F-43m 3C-SiC with 1.56% Mg occupancy of the C site (7.6×10²⁰ cm⁻³), neutral dopants in a periodic supercell, lattice constants fixed at the undoped r2SCAN values, 3m site symmetry, without SOC | HSE06 on r²SCAN geometries (remark: not checked against measurements; another form is close in energy, and other methods may prefer it; other states lie between the host-like edges) | calculated doping-induced change in the separation of the host-like conduction and valence band edges: 0.077 eV | calculated doped-supercell band gap (filled to empty bands, sampled k-points): 0.592 eV
GaSb (F-43m) with Te on 6.25% of the Sb sites (1.1×10²¹ cm⁻³), periodic array of neutral dopants, at the undoped r2SCAN+rVV10 lattice, no spin-orbit coupling | HSE06 on r²SCAN geometries (remark: this method missed its lab check) | calculated doping-induced change in the separation of the host-like conduction and valence band edges: -0.046 eV
3C-SiC (F-43m) containing 1.8×10²¹ cm⁻³ of substitutional In_C (3.7% of the C sublattice), periodic neutral impurities, r2SCAN lattice of the undoped host, spin-orbit coupling neglected | HSE06 on r²SCAN geometries (remark: this method missed its lab check; dopant states pin the Fermi level, so the carrier count is an estimate) | calculated doping-induced change in the separation of the host-like conduction and valence band edges: 0.246 eV
P42/mnm SnO2 containing 5.7×10²⁰ S atoms/cm³ in place of 1.04% of the O atoms, neutral dopant array, unrelaxed cell (undoped r2SCAN lattice), site symmetry m, SOC off | LAK on r²SCAN geometries (remark: the same calculation in HSE06 missed its lab check; another form is close in energy, and other methods may prefer it; other states lie between the host-like edges) | calculated doping-induced change in the separation of the host-like conduction and valence band edges: 0.109 eV
iodine-doped ZnTe (F-43m) with a dopant concentration of 5.6×10²⁰ atoms/cm³ (3.12% of the tellurium replaced), periodically arranged neutral impurities, cell dimensions from r2SCAN+rVV10 for the undoped crystal, no spin-orbit interaction | TASK on r²SCAN geometries (remark: the same calculation in HSE06 missed its lab check) | calculated doping-induced change in the separation of the host-like conduction and valence band edges: -0.023 eV
Se-substituted cubic BN (F-43m) ([Se] = 1.3×10²¹ cm⁻³, 1.56% of N sites), periodic neutral impurities, r2SCAN lattice of the undoped host, spin-orbit coupling neglected | TASK on r²SCAN geometries (remark: the same calculation in HSE06 missed its lab check) | calculated doping-induced change in the separation of the host-like conduction and valence band edges: -0.243 eV
P42/mnm SnO2 containing 5.7×10²⁰ As atoms/cm³ in place of 2.08% of the Sn atoms, periodic neutral impurities, r2SCAN lattice of the undoped host, spin-orbit coupling neglected | TASK on r²SCAN geometries (remark: the same calculation in HSE06 missed its lab check) | calculated doping-induced change in the separation of the host-like conduction and valence band edges: -0.216 eV
Nb-substituted beta-Ga2O3 (C2/m, Ga-site fraction 1.67%, dopant concentration 6.3×10²⁰ cm⁻³), dopants: neutral and periodic, site neighbors: 6 O, lattice: undoped r2SCAN, site symmetry: m, SOC: off | TASK on r²SCAN geometries (remark: the same calculation in HSE06 missed its lab check; dopant states pin the Fermi level, so the carrier count is an estimate) | calculated doping-induced change in the separation of the host-like conduction and valence band edges: 0.054 eV
Ti-substituted GaN (P63mc, Ga-site dopant fraction 6.25%, dopant concentration 2.7×10²¹ cm⁻³), neutral dopant array, unrelaxed cell (undoped r2SCAN lattice), site symmetry m, SOC off | LAK on r²SCAN geometries (remark: the same calculation in HSE06 missed its lab check; another form is close in energy, and other methods may prefer it; dopant states pin the Fermi level, so the carrier count is an estimate) | calculated doping-induced change in the separation of the host-like conduction and valence band edges: 0.207 eV
InSb (F-43m) with Sn on 1.56% of the In sites (2.3×10²⁰ cm⁻³), periodic array of neutral dopants, at the undoped r2SCAN+rVV10 lattice, no spin-orbit coupling | TASK on r²SCAN geometries (remark: the same calculation in HSE06 missed its lab check) | calculated doping-induced change in the separation of the host-like conduction and valence band edges: -0.053 eV
wurtzite CdSe (P63mc) with an Cl-for-Se substitution level of 1.39%, 2.4×10²⁰ per cm³, periodically arranged neutral impurities, cell dimensions from r2SCAN+rVV10 for the undoped crystal, no spin-orbit interaction | TASK on r²SCAN geometries (remark: the same calculation in HSE06 missed its lab check) | calculated doping-induced change in the separation of the host-like conduction and valence band edges: -0.022 eV
ZnTe (F-43m) at 6.25% N occupancy of the Te site (1.1×10²¹ N atoms per cm³), periodically arranged neutral impurities, cell dimensions from r2SCAN+rVV10 for the undoped crystal, no spin-orbit interaction | DFT (r2SCAN) (remark: the same calculation in HSE06 missed its lab check) | calculated doping-induced change in the separation of the host-like conduction and valence band edges: -0.562 eV
sulfur-doped BP (F-43m) with a dopant concentration of 6.7×10²⁰ atoms/cm³ (1.56% of the phosphorus replaced), periodic neutral impurities, r2SCAN lattice of the undoped host, spin-orbit coupling neglected | LAK on r²SCAN geometries (remark: the same calculation in HSE06 missed its lab check) | calculated doping-induced change in the separation of the host-like conduction and valence band edges: -0.024 eV
F-43m 3C-SiC with 1.56% Tl occupancy of the C site (7.6×10²⁰ cm⁻³), periodic neutral impurities, r2SCAN lattice of the undoped host, spin-orbit coupling neglected | LAK on r²SCAN geometries (remark: not checked against measurements) | calculated doping-induced change in the separation of the host-like conduction and valence band edges: 0.082 eV
Ce_Sn-doped Zn2SnO4 (P4122) at 6.25% Sn-site occupancy, 7.7×10²⁰ cm⁻³, periodic neutral impurities, r2SCAN lattice of the undoped host, spin-orbit coupling neglected | TASK on r²SCAN geometries (remark: the same calculation in HSE06 missed its lab check; other states lie between the host-like edges) | calculated doping-induced change in the separation of the host-like conduction and valence band edges: 0.096 eV
Nb-substituted cubic SrTiO3 (Pm-3m) ([Nb] = 1.0×10²¹ cm⁻³, 6.25% of Ti sites), periodic neutral impurities, r2SCAN lattice of the undoped host, spin-orbit coupling neglected | LAK on r²SCAN geometries (remark: the same calculation in HSE06 missed its lab check; forms that distort the whole host were lower) | calculated doping-induced change in the separation of the host-like conduction and valence band edges: 0.091 eV